DFT results

## GeS4Sb2 in R-3m, no. 166
r2SCAN+rVV10 results
remark: doubtful: it includes the strain energy of another functional's geometry
energy relative to the R3m phase: 143.0 meV/atom

## SiC in P63/mmc
DFT-PBE results
remark: doubtful: it includes the strain energy of another functional's geometry
energy relative to the R3m phase: 786.7 meV/atom

## PbTiO3 in Amm2
BLYP results
energy relative to the R3m phase: -4.28 meV/atom

## BaO3Ti in Amm2, no. 38
PET-OMat-S (machine-learned potential) results
energy relative to the R3m phase: 0.50 meV/atom

## wurtzite ZnS in P63mc, started as wurtzite
AM05 results
remark: doubtful: it includes the strain energy of another functional's geometry
energy relative to the R3m phase: 0.64 meV/atom

## GeTe in F-43m, no. 216
DFT-PBE results
energy relative to the R3m phase: 253.6 meV/atom

## MgCdTe2 in P-4m2
DFT-PBEsol results
energy relative to the R3m phase: 1.20 meV/atom

## spinel Ga2MgO4 in Fd-3m, no. 227
DFT-PBEsol results
energy relative to the R3m phase: -17.10 meV/atom

## ordered CdSe0.5Te0.5 in P-4m2, no. 115
PBEsol+D3(BJ) results
energy relative to the R3m phase: -2.15 meV/atom

## AgLiO in F-43m, no. 216
DFT-PBE results
energy relative to the R3m phase: 166.9 meV/atom

## MgZnO2 in P3m1
DFT (r2SCAN) results
remark: doubtful: it includes the strain energy of another functional's geometry
energy relative to the R3m phase: -18.75 meV/atom

## rhombohedral KNbO3, started as R3c
vdW-DF-C09 results
remark: doubtful: it includes the strain energy of another functional's geometry
energy relative to the R3m phase: 0.31 meV/atom